Compound	Case	Theory	Remark	Shortest Cl(adsorbate)-W(surface) bond length [Å]	Largest Δr(Si–Cl) upon adsorption [Å]	Largest Δr(C–H) upon adsorption [Å]
SiMe3Cl adsorbed on bare tetragonal W2N(001), of the β-Mo2N type	coverage 0.68 per nm², intact	r2SCAN+rVV10	the surface is metastable, as it has a lower form; at best metastable, as a reacted form is lower in r2SCAN+rVV10	2.62	0.057	0.017